Computed values

The Pb_Ga defect (site 2 of 2) in intermetallic Ag12Ga3Sn (P4/mmm) (1 in 6) was studied in r²SCAN+SOC, where its density of states within about 0.4 eV of the Fermi energy equals 0.299 states/eV per atom. Within SG4, the Si_C defect (next to 2 Nb, 3 Ta and 1 Ti) in tantalum niobium titanium carbide (Ta3Nb2TiC6) (P-1) (1 in 12) is found to have a density of states within about 0.4 eV of the Fermi energy of 0.340 states/eV per atom.